| compound | symmetry | theory | remark | enthalpy of formation [eV per atom] | measured |
|---|---|---|---|---|---|
| NiCo4WNb2 | Pmmm | PBEsol | - | -0.11 | - |
| Bi2Sr3S6 | R-3m | MACE-MPA-0+D3(BJ) (machine-learned potential) | - | -1.47 | - |
| K2SeF2Cl4 | I4/mmm | TPSS | - | -1.47 | - |
| PbCsGeO3F | P-6m2 | SevenNet-l3i5 (machine-learned potential) | - | -1.60 | - |
| AlSc4N5 | I4/m | r2SCAN | - | -1.98 | - |
| B2 HfIr | Pm-3m | HSE06 | doubtful: it includes the strain energy of another functional's geometry | -1.03 | HfIr (phase not stated): formation enthalpy = -196.1 kJ/mol, or -1.016 eV/atom (crystal structure not reported) |
| NbCsS3 | Amm2 | PBEsol | - | -1.04 | - |
| AgAlTe2 | Amm2 | LAK | doubtful: it includes the strain energy of another functional's geometry | -0.30 | - |
| VMoRh10 | Imm2 | HSE06 | doubtful: it includes the strain energy of another functional's geometry | -0.24 | - |
| SnZn8 | I4/mmm | r2SCAN | - | 0.11 | - |
| CS2 | P42/mnm | PET-OMat-S+D3(BJ) (machine-learned potential) | - | 0.21 | - |
| Zn2SiS4 | I-42d | HSE06 | - | -0.74 | - |
| InNi2AgSb | P3m1 | mBEEF | - | -0.18 | - |
| SnTl2Se3 | P-1 | optB88-vdW | doubtful: it includes the strain energy of another functional's geometry | -0.41 | - |
| Ga7P6Sb | Cm | r2SCAN | - | -0.45 | - |
| NbVCrN3 | I4mm | r2SCAN | doubtful | -1.03 | - |